Calculated properties

## Ba₅Pd₂Bi intermetallic (space group Fmmm, no. 69), neutral Ba vacancy (14-fold site), simulation box of 32 atoms
BLYP results
remark: doubtful: the average over energy may be far from the value at the Fermi level itself, and can even change the other way
electronic density of states near the Fermi level (within about 0.4 eV): 0.736 states/eV per atom

## titanium iron rhodium boride (Ti₂FeRh₅B₂) (space group P4/mbm, no. 127), neutral B on the Fe site, simulation box of 40 atoms
PBEsol results
electronic density of states near the Fermi level (within about 0.4 eV): 0.652 states/eV per atom
spin polarization near the Fermi level: -23.08 %
net spin magnetisation per cell: 10.44 μ_B
highest spin moment of any atom: 3.118 μ_B

## barium scandium niobium oxide (Ba₃Sc₂NbO₉) (space group P-3m1, no. 164)
HSEsol+SOC results
electronic density of states near the Fermi level (within about 0.4 eV): 0.413 states/eV per atom

## In3Ga3PSb5 (space group Pmm2), neutral Ga-on-Sb antisite (site 2 of 3), 24-atom cell
PBEsol results
electronic density of states near the Fermi level (within about 0.4 eV): 0.264 states/eV per atom

## MnGaAl intermetallic (space group P4₂/mmc, no. 131), neutral Mn on the Ga site, simulation box of 24 atoms
PBEsol results
electronic density of states near the Fermi level (within about 0.4 eV): 0.716 states/eV per atom
spin polarization near the Fermi level: 7.99 %
net spin magnetisation per cell: 11.56 μ_B
highest spin moment of any atom: 2.679 μ_B

## WMo₈ intermetallic (space group I4/mmm, no. 139), neutral W on the Mo site (next to 8 Mo), simulation box of 27 atoms
v2-sregTM results
electronic density of states near the Fermi level (within about 0.4 eV): 0.615 states/eV per atom

## barium lanthanum telluride (BaLaTe₂) (space group R3m, no. 160), neutral Ba self-interstitial, simulation box of 28 atoms
r2SCAN results
electronic density of states near the Fermi level (within about 0.4 eV): 0.564 states/eV per atom

## tantalum molybdenum carbide (Ta₃Mo₃C₄) (space group P4mm, no. 99), neutral Ta vacancy (site 2 of 3), simulation box of 40 atoms
PBEsol results
electronic density of states near the Fermi level (within about 0.4 eV): 0.478 states/eV per atom